Simulation summary

compound; case; theory; remark; migration barrier of the pair of substitutional Hf and a vacancy on Ru sites (along [2-1-10]) [eV]; migration barrier of the pair of substitutional Hf and a vacancy on Ru sites (along [01-10]) [eV]
Hf diffusion along the coincidence interface of Ru(0001) with Ti-terminated TiN(111); 16:13 coincidence cell, rotation angle 13.9°, TiN strained by 0.3% and 0.3%; r2SCAN meta-GGA; "this method missed its lab check; an idealized interface"; 2.61; 2.61